Computed values

hexagonal aluminum diboride (AlB2) (P6/mmm, hexagonal)
functional: AM05
DOS within ~0.2 eV of EF: 0.125 states/eV per atom

hexagonal MoHfP (P-62m, hexagonal), (10-10) surface plane, 18.0-Å-thick slab
functional: DFT (PBEsol)
remark: doubtful: the k-mesh, or the interpolation on it, may be too coarse
DOS within ~0.2 eV of EF: 0.490 states/eV per atom

trigonal WHfC (P3m1, trigonal), (11-20) surface plane, 7.8-Å-thick slab
functional: DFT-LDA
DOS within ~0.2 eV of EF: 0.719 states/eV per atom

trigonal NiAuSb2 (P-3m1, trigonal), (11-20) surface plane, 6.3-Å-thick slab
functional: optB88-vdW
remark: doubtful
DOS within ~0.2 eV of EF: 0.604 states/eV per atom

rhombohedral PtTe (R-3m, rhombohedral), isolated sheet, 3-layer slab
functional: DFT-LDA
DOS within ~0.2 eV of EF: 0.484 states/eV per atom

trigonal ordered Sn0.5Ge0.5 (P-3m1, trigonal)
functional: DFT (PBE)
DOS within ~0.2 eV of EF: 0.231 states/eV per atom

tetragonal PbAu2Ca2 (P4/mbm, tetragonal)
functional: DFT-LDA
DOS within ~0.2 eV of EF: 0.395 states/eV per atom

cubic PdYGe (F-43m, cubic), (110) surface plane, 11.4-Å-thick slab
functional: DFT (PBE)
remark: doubtful
DOS within ~0.2 eV of EF: 0.606 states/eV per atom

tetragonal Al3Co (P4/mmm, tetragonal), (110) surface plane, 5.8-Å-thick slab
functional: DFT-LDA
remark: doubtful
DOS within ~0.2 eV of EF: 0.787 states/eV per atom

rhombohedral BeGeAs2 (R3m, rhombohedral)
functional: PBE+D3(BJ)
DOS within ~0.2 eV of EF: 0.052 states/eV per atom

orthorhombic NiPdGe2 (Pmn2_1, orthorhombic)
functional: r²SCAN+rVV10
DOS within ~0.2 eV of EF: 0.304 states/eV per atom

MnFePdSi (F-43m)
functional: RPBE
DOS within ~0.2 eV of EF: 0.368 states/eV per atom
mean Fermi velocity ⟨vF⟩: 4.585 10⁵ m/s
spin polarization near the Fermi level: 70.25 %
highest spin magnetic moment among all atomic sites: 3.323 Bohr magnetons

orthorhombic WV (Cmmm, orthorhombic)
functional: DFT-LDA
DOS within ~0.2 eV of EF: 0.837 states/eV per atom
mean Fermi velocity ⟨vF⟩: 5.215 10⁵ m/s

rhombohedral niobium disulfide (NbS2) (R-3m, rhombohedral), isolated sheet, 3-layer slab
functional: LDA+SOC
DOS within ~0.2 eV of EF: 0.575 states/eV per atom

monoclinic Sn2VS3Se3 (Cm, monoclinic)
functional: PBE+D3(BJ)
DOS within ~0.2 eV of EF: 0.360 states/eV per atom
spin polarization near the Fermi level: 36.79 %
highest spin magnetic moment among all atomic sites: 0.770 Bohr magnetons

B19 TiPt (Pmma), (001) surface, 9.6 Å film
functional: PW91
DOS within ~0.2 eV of EF: 1.103 states/eV per atom

MoSi2-type ZnTi2 (I4/mmm, tetragonal), (110) surface plane, 6.4-Å-thick slab
functional: DFT (PBE)
DOS within ~0.2 eV of EF: 1.616 states/eV per atom

Mn2CoNiP2 (P21/m), (010) surface, 5.1 Å film
functional: revPBE
DOS within ~0.2 eV of EF: 0.682 states/eV per atom
spin polarization near the Fermi level: 0.80 %
highest spin magnetic moment among all atomic sites: 3.280 Bohr magnetons

CdZnO2 (P4/mmm)
functional: PW91
DOS within ~0.2 eV of EF: 0.038 states/eV per atom

RuO2 (P42/mnm), (001) surface, 7.7 Å film
functional: RPBE
DOS within ~0.2 eV of EF: 0.491 states/eV per atom

tetragonal SnHfSe4 (I4_1/a, tetragonal), (001) surface plane, 10.3-Å-thick slab
functional: DFT (PBEsol)
DOS within ~0.2 eV of EF: 0.262 states/eV per atom

monoclinic TiGeSi (C2/c, monoclinic), (001) surface plane, 6.5-Å-thick slab
functional: DFT-LDA
DOS within ~0.2 eV of EF: 0.971 states/eV per atom

trigonal B2CTe (P3m1, trigonal), isolated sheet, 5-layer slab
functional: r2SCAN meta-GGA
remark: doubtful: differences from other cells or methods may come from unequal k-meshes, smearings or other settings
DOS within ~0.2 eV of EF: 0.233 states/eV per atom

iron (Fe), (111) thin film, ≈8 Å thick, Fe → Ag substitution at the outermost Fe sites
functional: DFT (PBE)
DOS within ~0.2 eV of EF: 0.783 states/eV per atom
highest spin magnetic moment among all atomic sites: 2.621 Bohr magnetons